Simulation summary

crystal	symmetry	case	method	electron work function [eV]	experimental value
Hf4C3N	R-3m	(10-11) surface, ending in N over Hf	r2SCAN	4.53	-
Al3La5Ni2	Cmcm	(110)-oriented surface, La termination above La2Al	r2SCAN	2.54	-
Cu2O4Zn	Fd-3m	(111)-oriented surface, Zn termination above 3 O	r2SCAN	6.92	-
C15 TaCo2	Fd-3m	(111) surface, ending in Ta over Co	r2SCAN	4.42	-
Li2Nd2Si3	Cmcm	(010)-oriented surface, half a plane of Nd termination above 2 Li	r2SCAN	2.79	-
Co3V	Pm-3m	(100)-oriented surface, VCo termination above 2 Co	r2SCAN	4.45	-
CoMn3	I4/mmm	(114)-oriented surface, CoMn3 termination above CoMn3	r2SCAN	4.55	-
Cr3NSn	P-4m2	(110)-oriented surface, CrSnN termination above 2 Cr	r2SCAN	4.45	-
Bi2FeO6	P42/mnm	(001) surface, ending in BiO2 over BiO2	r2SCAN	5.66	-
Ca2Ni4P3Zn	P-4m2	(100)-oriented surface, CaNi2ZnP termination above CaNi2P2	r2SCAN	4.13	-
CaCu2Ge2	I4/mmm	(001) surface, ending in Ca over Ge	r2SCAN	2.67	-
LaAu	Cmcm	(001) surface, ending in LaAu over LaAu	r2SCAN	2.99	-
Al2CTa3	P4132	(110)-oriented surface, 2 Ta termination above 2 Al	r2SCAN	4.23	-
As4Cd2SiSn	I-4	(101)-oriented surface, Cd termination above As and Sn	r²SCAN+rVV10	4.84	-
Y2C3	I-43d	(110) surface, ending in 2 C over C	r2SCAN	3.69	-
antiperovskite Mn3PtN	Pm-3m	(100) surface, ending in Mn2N over MnPt	r2SCAN	3.75	-
AuCo2Ge4	R-3m	(0001)-oriented surface, Ge termination above Co	r2SCAN	4.59	-
CaGaRh2Y	Imm2	(011)-oriented surface, Ca termination above Rh	r2SCAN	3.18	-
MgO15V6	Cm	(100)-oriented surface, half a plane of O termination above O and O	r2SCAN	7.16	-
P3Sr	C2/m	(100)-oriented surface, P termination above 2 P	r2SCAN	4.38	-
Cu3Si	Pm-3m	(111) surface, ending in Cu3Si over Cu3Si	r2SCAN	4.93	-
antiperovskite Mn3SnN	Pm-3m	(110) surface, ending in half a plane of Mn over MnSnN	r2SCAN	4.07	-
HfRuSi	P-62m	(0001) surface, ending in Ru3Si2 over Hf3Si	r2SCAN	4.92	-
LaMg2Ni2	C2/m	(001)-oriented surface, Mg termination above Ni	r2SCAN	3.12	-
MgNi2O4	I41/a	(101)-oriented surface, 2 O termination above Mg	r2SCAN	6.42	-
FeNi2O4	Fd-3m	(100)-oriented surface, Fe termination above Ni2O4	r2SCAN	4.84	-
Al4Ir5Mn	P4/mmm	(100)-oriented surface, Mn0.5Al1.5 (out of MnAl4) termination above 5 Ir	r2SCAN	3.94	-
Au3GeLa4	Pmm2	(001)-oriented surface, La termination above Au and Au	r2SCAN	2.69	-
Li7Ge2	Cmmm	(100) surface, ending in 2 Li over Li3Ge	r2SCAN	2.52	-
La3NiSi3	Imm2	(011) surface, ending in La over La, Si and Si	r2SCAN	2.60	-
CNY4	Imma	(110)-oriented surface, CNY4 termination above CNY4	r2SCAN	2.64	-
A15 W	-	(110)-oriented surface, W termination above W	r2SCAN	4.67	W (Im-3m): work function 5.25 eV ((110) face, clean surface before Cs exposure)